1. Tl3Pb2TaS6 (C2/m): HSE06 calculated E_gap 1.59 eV
2. NaSrPu2Te4 (P2/m): r2SCAN+rVV10 calculated E_gap 0.00 eV
3. NiFeCrO4 (P21): HSE06 calculated E_gap 2.88 eV
4. Ca4AuN2 (Cmcm): r²SCAN calculated E_gap 0.00 eV
5. RbFeU2S4 (Cmcm): HSE06 calculated E_gap 0.17 eV
6. CsLaGe2O6 (C2/c): HSE06 calculated E_gap 5.42 eV
7. KNa3(SeO3)2 (P-3): HSE06 calculated E_gap 5.54 eV
8. Ni4As3Se5 (R3): HSE06 calculated E_gap 0.00 eV